Computed values

Crystal; Symmetry; Case; Functional; Result; measured
YRhTiO5; Cmc21; -; DFT (r2SCAN); "density 5.90 g/cm^3; energy above the lowest-energy combination of other phases 157 meV per atom; atomisation energy per atom 6.19 eV atom⁻¹"; -
MnRu3; Pmmn; -; DFT (r2SCAN); "density 11.09 g/cm^3; energy above the lowest-energy combination of other phases 49 meV per atom; atomisation energy per atom 5.54 eV atom⁻¹; N(EF) 0.78 per eV per atom"; -
LaIrCl; P-3m1; -; DFT (r2SCAN); "density 7.24 g/cm^3; energy above the lowest-energy combination of other phases 14 meV per atom; atomisation energy per atom 5.80 eV atom⁻¹; N(EF) 0.23 per eV per atom"; -
Mo10P7; P-6; no spin; r2SCAN+rVV10; "density 8.07 g/cm^3; atomisation energy per atom 5.54 eV atom⁻¹; N(EF) 0.457 per eV per atom"; -
Sr3O2(SO4); P-1; -; DFT (r2SCAN); "density 4.19 g/cm^3; energy above the lowest-energy combination of other phases 126 meV per atom; atomisation energy per atom 5.06 eV atom⁻¹"; -
ScSb2; P4/nmm; -; r2SCAN+rVV10; "density 6.49 g/cm^3; atomisation energy per atom 3.87 eV atom⁻¹; N(EF) 0.49 per eV per atom"; -
Y2Ti2O7; C2/m; -; DFT (r2SCAN); "density 3.95 g/cm^3; energy above the lowest-energy combination of other phases 43 meV per atom; atomisation energy per atom 7.02 eV atom⁻¹"; Y2Ti2O7 (pyrochlore, Fd-3m): density 5.03 g/cm³ (directly measured density)
CaMnIrO6; P-31c; -; DFT (r2SCAN); "density 5.79 g/cm^3; energy above the lowest-energy combination of other phases -4 meV per atom; atomisation energy per atom 5.07 eV atom⁻¹"; -